Simulation summary

| crystal | case | theory | remark | BE(Ru 3d5/2) relative to the Fermi edge with single-line experimental calibration [eV] | ΔBE(Ru 3d5/2) vs. the substrate peak [eV] |
|---|---|---|---|---|---|
| Ru(0001)-(2×2) with 0.25 ML of O in hcp sites | surface Ru atom (bonded to H and 9 Ru, and to S of the adsorbate; 1.2 Å below the adsorbate-free surface's top heavy atom) beside reacted PhSH (split into C6H5S (on O and Ru) and H (on Ru)), coverage 0.99 per nm² | RPBE ΔSCF on r2SCAN+rVV10 geometries | its lab check passed, but had no case like this; other products may be lower | 279.86 | -0.14 |